We ran r2SCAN, for the best-conducting or the mean polarisation on LaAuAl (space group Imm2) (wavelength: 633, thickness: 10) and found that its lowest plasmon energy ħω_p (highest-conductivity or averaged polarization) is 12.31 eV.
When B2 CoTi (wavelength: 633, thickness: 10) is calculated with r2SCAN, for the best-conducting or the mean polarisation (remark: above a zero of ε1 at 1.08 eV that is too damped to count), the lowest plasmon energy ħω_p (highest-conductivity or averaged polarization) is 8.72 eV.
When MnHf3N3 (space group P4/mmm) (wavelength: 633, thickness: 10) is calculated with r2SCAN, for the best-conducting or the mean polarisation, the lowest plasmon energy ħω_p (highest-conductivity or averaged polarization) is 22.36 eV.
When BiPd6Pm (space group Fm-3m, No. 225) (wavelength: 633, thickness: 10) is calculated with PBEsol, for the best-conducting or the mean polarisation, the lowest plasmon energy ħω_p (highest-conductivity or averaged polarization) is 9.37 eV.